Crystal	Symmetry	System	Theory	Calculated minimum vertical band gap [eV]	experiment
PbZnS2	R-3m	-	DFT-LDA	0.183	-
Ga3AlP4	Cm	+3% biaxial strain in the (001) plane, other dimensions held	HSE06@PBE	1.845	-
zinc-blende AlP	F-43m	+2.4% uniaxial strain along [110]	GW (G₀W₀@PBE)	3.739	unstrained AlP (F-43m): smallest direct gap = 3.56 eV (300 K)
BAl5N5P	P3m1	+2.4% uniaxial strain along [0001]	HSE06@PBE	2.135	-